Simulation summary

| crystal | space group | theory | m_e* [m_e] |
|---|---|---|---|
| CsTlK₂S₂ | Pmn2₁, no. 31 | r2SCAN meta-GGA | 0.72 |